Compound; Space group; System; Functional; Remark; Result
beta-platinum dioxide; -; (100) facet, t_film = 6.7 Å; r2SCAN+D3(BJ); -; E_vac − E_F 6.83 eV
Mg4Pt5Y; No. 123; -; MACE-MPA-0 (machine-learned potential); -; "elastic stiffness coefficient c11 94.95 GPa; elastic stiffness coefficient c12 113.9 GPa; elastic stiffness coefficient c13 107.9 GPa; elastic stiffness coefficient c33 151.6 GPa; elastic stiffness coefficient c44 59.66 GPa"
Zr2WTi2C5; R3m; neutral W vacancy, 40-atom cell; r²SCAN; -; average DOS within approximately ±0.4 eV of the Fermi level 0.222 states/eV per atom
wolframite-type scandium tantalate; -; Pb dopant on a Sc site, 1 out of 4; r²SCAN; -; energy of substitution 8.15 eV
InAu2Sb; P-6m2; (11-20) surface, 8.6 Å film; r²SCAN; -; "average nearest-neighbour interatomic distance 2.794 Å; slab thickness between the outermost nuclei 6.842 Å; closest atom–atom distance 2.756 Å"
ordered In0.5Ga0.5S0.375Se0.625; No. 156; neutral Se vacancy (site 1 of 5), relative to the pure elements, supercell of 48 atoms; r2SCAN+rVV10; doubtful: it includes the strain energy of another functional's geometry; formation energy E_f 1.99 eV
FO3SeY; No. 14; (001) facet, t_film = 3.5 Å; vdW-DF3-opt2; -; IP 7.61 eV
Mn3Ni2; No. 123; (001) facet, t_film = 7.6 Å; r²SCAN; -; "average nearest-neighbour interatomic distance 2.472 Å; slab thickness between the outermost nuclei 6.088 Å; closest atom–atom distance 2.414 Å"